Computed values

Compound  System  Method  Remark  Ru 3d5/2 chemical shift referenced to the substrate's own Ru 3d5/2 line [eV]  Initial-state Ru 3d5/2 chemical shift referenced to the substrate signal [eV]  Core-hole screening contribution to the Ru 3d5/2 BE shift relative to the substrate signal [eV]
bare RuAl(110)  surface Ru atom (bonded to 6 Al and 4 Ru, and to I of the adsorbate; 0.1 Å above the adsorbate-free surface's top heavy atom; one of 4 alike) beside intact adsorbed SiI4, coverage 1.00 per nm²  r2SCAN ΔSCF on r2SCAN+rVV10 geometries  its lab check passed, but had no case like this; at best metastable, as a reacted form is lower  -0.03  0.10  -0.13